Q: What does DD-RSH-CAM give for Ag replacing Zn in ordered Mg0.125Zn0.875Se [F-43m] (an ordered alloy, on the 4b site with 4 Se neighbours at a mean 2.47 Å) (remark: this method missed its lab check on levels)?
A: The free-to-bound emission linewidth at 300 K (electron capture in charge state 0) is 0.24 eV.

Q: What does optB88-vdW//rev-vdW-DF2 give for H2 adsorbed on the (111) face of iridium already covered with 2.5 cyclopentadienyl ligands per square nanometer (1.61 nm² cell) (remark: the same calculation in rev-vdW-DF2 missed its lab check on clean surfaces; the clean surface's cell may differ in width)?
A: The shift in adsorption energy vs. the clean surface (positive if weaker) is -0.08 eV.

Q: What does r2SCAN+rVV10 give for the etch step (*N)(*O)2SiF + HF(g) → (*N)(*O)SiF2 + *OH (HF breaking the Si-O back bond) on a-Si2N2O slab carrying 1.7 NH2, 3.4 OH and 3.4 NH per nm² of surface (at the Si that starts bonded to F at 1.59, O at 1.62, O at 1.62 and N at 1.70 Å, whose 1.62 Å bond breaks, 1.18 nm² cell) (remark: its edge-sharing tetrahedra may be unusually reactive; one patch of a glass that a learned potential made; one site of one small amorphous model; the surface is metastable, as it has a lower form)?
A: The length of the newly formed Si–F bond in the product is 1.59 Å and the length of the newly formed O–H bond in the product is 0.97 Å.

Task: estimate the DD-PBE0 on HSE06 geometries result for Co replacing Ti in rutile TiO2 (charge -1, spin 2, about D2h symmetry, nucleus: Ti with 6 O at 1.90 to 1.99 Å, 2.93 Å from the atom with the most spin, mean of 2 alike) (remark: not checked against measurements; the ground state is unsure; the sign means little, as η is near 1).
Answer: quadrupole coupling constant eQV_zz/h for titanium-47 17.1 MHz